Calculated properties

1. ErHf2Os3 (space group P4/mmm), (103) surface: r2SCAN workfunction 4.33 eV
2. P42/mnm TiO2(110) on P3121 Te(10-10), fit 2: r2SCAN+rVV10 with HSE06 band edges valence band offset (TiO<sub>2</sub> relative to Te) -3.00 eV, conduction band offset (TiO<sub>2</sub> relative to Te) -0.0383 eV